D024 HfPt3 (P63/mmc)
functional: DFT (r2SCAN)
first-neighbor distance r(Pt–Pt): 2.78 Å
NN Hf–Pt separation: 2.83 Å

AcMnAsO6 (P312)
functional: r2SCAN+U
mean local plus induced spin moment per Mn atom: 3 μB

LaScIr2Al (I-4m2)
functional: DFT (r2SCAN)
mean imaginary part of the interband dielectric function from 800 to 2500 nm: 36

Zr2Co3Ru (P63/mmc)
functional: DFT (r2SCAN)
DOS at the Fermi level: 0.81 per eV per atom

Y2Au15In2 (R-3m)
functional: DFT (r2SCAN)
average volume of yttrium atoms by Bader partitioning: 16.5 Å^3
average volume of gold atoms by Bader partitioning: 20.5 Å^3
average volume of indium atoms by Bader partitioning: 19.1 Å^3

BaEuAl4O8 (P-31m)
functional: DFT (r2SCAN)
average volume of barium atoms by Bader partitioning: 22.9 Å^3
average volume of europium atoms by Bader partitioning: 19.2 Å^3
average volume of aluminum atoms by Bader partitioning: 3.5 Å^3
average volume of oxygen atoms by Bader partitioning: 16.7 Å^3

Mg2Bi (I4/mmm)
functional: DFT (r2SCAN)
remark: metallic, and in good metals electrons carry most of the heat
B/G: 2.99
speed of sound (longitudinal): 3.32 km s⁻¹
speed of sound (transverse waves): 1.60 km s⁻¹
average elastic wave velocity v_m: 1.79 km s⁻¹
θ_D: 183 K
minimum lattice thermal conductivity: 0.42 W/mK

CrTiSbO6 (P42nm)
functional: r2SCAN+U
⟨q_Bader⟩(Cr): 1.94 e
⟨q_Bader⟩(Ti): 2.44 e
⟨q_Bader⟩(Sb): 3.11 e
⟨q_Bader⟩(O): -1.25 e

Sr3AuGa3Ge2 (P-62m)
functional: DFT (r2SCAN)
V_zz(Sr): 2.49 ×10²¹ V/m²
strontium electric field gradient (EFG) asymmetry parameter: 0.54
magnitude of C_Q(Sr): 18.4 MHz
highest zero-field quadrupole resonance frequency of the Sr nuclei: 2.99 MHz
V_zz(Ga): -4.28 ×10²¹ V/m²
gallium electric field gradient (EFG) asymmetry parameter: 0.02

Cu2Zn8Ga (C2/m)
functional: DFT (r2SCAN)
magnitude of C_Q(Ga): 35.3 MHz
highest zero-field quadrupole resonance frequency of the Ga nuclei: 18.4 MHz

CaLa2Au3 (Cmmm)
functional: DFT (r2SCAN)
magnitude of C_Q(La): 17.6 MHz
highest zero-field quadrupole resonance frequency of the La nuclei: 3.71 MHz

Pd9PtCu2 (P4/mmm)
functional: DFT (r2SCAN)
NN Pd–Cu separation: 2.71 Å
first-neighbor distance r(Pd–Pd): 2.71 Å
NN Pd–Pt separation: 2.73 Å

Ca2In (P63/mmc)
functional: DFT (r2SCAN)
electron occupation of the 5s subshell per indium atom: 1.6
occupied In 5s band centre relative to E_F: -5.14 eV
electron occupation of the 5p subshell per indium atom: 3.5
occupied In 5p band centre relative to E_F: -1.03 eV

V6O13 (Fmmm)
functional: r2SCAN+U
average volume of vanadium atoms by Bader partitioning: 6.9 Å^3
average volume of oxygen atoms by Bader partitioning: 13.2 Å^3

Li3SrMnN3 (R-3)
functional: DFT (r2SCAN)
mean local plus induced spin moment per Mn atom: 2.24 μB

ScAg2Zn (I-4m2)
functional: DFT (r2SCAN)
real permittivity ε′ at 633 nm: -5.1
optical dielectric constant (imaginary part, 633 nm): 11

YPd3Ga4 (P4/mmm)
functional: DFT (r2SCAN)
shear modulus of elasticity: 16.5 GPa
Young's modulus E: 47.1 GPa
Poisson's ratio: 0.43
theoretical density: 7.87 g/cm^3
bulk modulus: 111 GPa
universal anisotropic index: 1.2

CaRhAs (I41md)
functional: DFT (r2SCAN)
plasma frequency: 3.30 eV
RMS Fermi velocity: 4.04 ×10⁵ m/s
ρ·λ: 21.8 ×10⁻¹⁶ Ω m²
lowest Drude plasma frequency: 3.25 eV
maximum plasma energy ħω_p: 3.32 eV
resistivity scaling figure of merit ρλ for the best axis: 18.6 ×10⁻¹⁶ Ω m²

Sc3Ag2Sn (Cmmm)
functional: DFT (r2SCAN)
⟨q_Bader⟩(Sc): 1.48 e
⟨q_Bader⟩(Ag): -1.45 e
⟨q_Bader⟩(Sn): -1.56 e

Ti4InC2Bi (P-6m2)
functional: DFT (r2SCAN)
shear modulus of elasticity: 81.9 GPa
Young's modulus E: 203 GPa
Poisson's ratio: 0.24
theoretical density: 7.24 g/cm^3
bulk modulus: 129 GPa
universal anisotropic index: 0.08

ZnInGaSe2S2 (C2)
functional: DFT (r2SCAN)
elastic stiffness constant C11: 80.9 GPa
elastic stiffness constant C12: 34.4 GPa
elastic stiffness constant C13: 13.0 GPa
elastic stiffness constant C22: 61.4 GPa
elastic stiffness constant C23: 34.5 GPa
elastic stiffness constant C33: 71.9 GPa

Cs2LiCmCl6 (Fm-3m)
functional: r2SCAN+rVV10
cell volume per atom: 28.9 Å³ per atom

BaSrCaMoO6 (F-43m)
functional: DFT (r2SCAN)
average volume of barium atoms by Bader partitioning: 22.7 Å^3
average volume of strontium atoms by Bader partitioning: 18.1 Å^3
average volume of calcium atoms by Bader partitioning: 10.5 Å^3
average volume of molybdenum atoms by Bader partitioning: 8.2 Å^3
average volume of oxygen atoms by Bader partitioning: 14.1 Å^3

MnPdTe6 (R-3)
functional: r2SCAN+rVV10
ρ × λ (worst axis): 21.6 ×10⁻¹⁶ Ω m²
transport spin polarisation: 3 %